DFT results

1. Fe2GeSi (space group Pmn21), (010) surface, 16.5 Å film: PBEsol surface energy γ 2.26 J/m²
2. m-HfO2, (010) face, 5.2 Å thick film: RPBE (remark: doubtful: it includes the strain energy of another functional's geometry) surface energy γ 2.34 J/m²